DFT results

VAu2Cu (space group #69) was studied in DFT (PBE), where its lattice constant a equals 5.698 Å, its lattice constant b equals 5.732 Å and its lattice constant c equals 15.54 Å.
Na2SeO (space group #187) (P = 5 GPa) was studied in DFT (PBE), where its lattice constant a equals 4.134 Å, its lattice constant c equals 9.289 Å, its density equals 3.405 g/cm³ and its mean distance to the nearest neighbour equals 2.316 Å.